Computed values

## amorphous In-Zn oxide (In:Zn = 1:2), hydroxyl's O at interstitial H (charge -1; with two electrons trapped on metals)
r2SCAN results
remark: such values missed their lab check; a learned potential made the glass; most sites may ionize in a larger cell; most sites include a lasting rearrangement of the glass; most sites are probably less stable than at charge +1
mean absolute ¹⁷O NQCC (C_Q) for the 8 sites with a first coordination shell of 1 In and 2 Zn: 5.51 MHz
mean absolute value of C_Q(O-17) over the 3 sites bonded to 2 Zn: 5.51 MHz
mean absolute value of C_Q(O-17) over the 7 sites bonded to 3 Zn: 5.82 MHz

## a-Ga-Zn-O (cation ratio Ga:Zn = 1:2), O atom (of those within 4 Å) whose 1s level changes most at an O vacancy holding one H (charge -1; with two electrons trapped on metals)
HSE06 on r2SCAN geometries results
remark: such values missed their lab check; a learned potential made the glass; some sites may ionize in a larger cell; some sites include a lasting rearrangement of the glass; most sites are probably less stable than at charge +1
site-averaged magnitude of C_Q for ¹⁷O (23 sites): 3.32 MHz
¹⁷O NMR quadrupolar coupling magnitude abs(C_Q), lowest of 23 sites: 1.30 MHz
largest absolute ¹⁷O quadrupole coupling constant C_Q among 23 sites: 5.90 MHz
site-to-site variation in the absolute ¹⁷O quadrupole coupling constant C_Q (1σ, 23 sites): 1.37 MHz
mean absolute ¹⁷O NQCC (C_Q) for the 7 sites with a first coordination shell of 1 Ga and 2 Zn: 4.61 MHz
mean absolute ¹⁷O NQCC (C_Q) for the 6 sites with a first coordination shell of 1 Ga and 3 Zn: 2.74 MHz

## amorphous Ga2O3, hydroxyl's O at interstitial H (charge +1)
r2SCAN results
remark: such values missed their lab check; a learned potential made the glass; some sites include a lasting rearrangement of the glass
site-averaged magnitude of C_Q for ¹⁷O (31 sites): 6.22 MHz
¹⁷O NMR quadrupolar coupling magnitude abs(C_Q), lowest of 31 sites: 3.11 MHz
largest absolute ¹⁷O quadrupole coupling constant C_Q among 31 sites: 8.16 MHz
site-to-site variation in the absolute ¹⁷O quadrupole coupling constant C_Q (1σ, 31 sites): 1.07 MHz
mean absolute value of C_Q(O-17) over the 26 sites bonded to 2 Ga: 6.52 MHz
mean absolute value of C_Q(O-17) over the 5 sites bonded to 3 Ga: 4.69 MHz

## a-In-Ga-O (cation ratio In:Ga = 1:2), hydroxyl's O at an O vacancy holding two H (charge +2)
HSE06 on r2SCAN geometries results
remark: such values missed their lab check; a learned potential made the glass; some sites aren't minima in HSE06; some sites include a lasting rearrangement of the glass
site-averaged magnitude of C_Q for ¹⁷O (8 sites): 6.23 MHz
¹⁷O NMR quadrupolar coupling magnitude abs(C_Q), lowest of 8 sites: 4.87 MHz
largest absolute ¹⁷O quadrupole coupling constant C_Q among 8 sites: 7.71 MHz
site-to-site variation in the absolute ¹⁷O quadrupole coupling constant C_Q (1σ, 8 sites): 1.02 MHz

## amorphous InGaZnO4 of low density (5.53 g/cm³), O atom (of those within 4 Å) whose 1s level changes most at interstitial H (charge -1)
HSE06 on r2SCAN geometries results
remark: such values missed their lab check; a learned potential made the glass; some sites include a lasting rearrangement of the glass; most sites probably have a lower form
site-averaged magnitude of C_Q for ¹⁷O (32 sites): 3.83 MHz
¹⁷O NMR quadrupolar coupling magnitude abs(C_Q), lowest of 32 sites: 0.61 MHz
largest absolute ¹⁷O quadrupole coupling constant C_Q among 32 sites: 6.62 MHz
site-to-site variation in the absolute ¹⁷O quadrupole coupling constant C_Q (1σ, 32 sites): 1.47 MHz

## a-In-Zn-O (cation ratio In:Zn = 1:3), O atom (of those within 4 Å) whose 1s level changes most at an O vacancy holding one H (charge +1)
HSE06 on r2SCAN geometries results
remark: such values missed their lab check; a learned potential made the glass; some sites aren't minima in HSE06; some sites include a lasting rearrangement of the glass
mean absolute value of C_Q(O-17) over the 4 sites bonded to 4 Zn: 2.69 MHz

## amorphous In-Ga-Zn oxide (In:Ga:Zn = 1:4:1), O atom (of those within 4 Å) whose 1s level changes most at an O vacancy (charge +2)
r2SCAN results
remark: such values missed their lab check; a learned potential made the glass; most sites include a lasting rearrangement of the glass
site-averaged magnitude of C_Q for ¹⁷O (34 sites): 4.80 MHz
¹⁷O NMR quadrupolar coupling magnitude abs(C_Q), lowest of 34 sites: 2.10 MHz
largest absolute ¹⁷O quadrupole coupling constant C_Q among 34 sites: 7.49 MHz
site-to-site variation in the absolute ¹⁷O quadrupole coupling constant C_Q (1σ, 34 sites): 1.33 MHz
mean absolute ¹⁷O NQCC (C_Q) for the 4 sites with a first coordination shell of 2 Ga and 1 Zn: 5.46 MHz
mean absolute value of C_Q(O-17) over the 11 sites bonded to 3 Ga: 5.49 MHz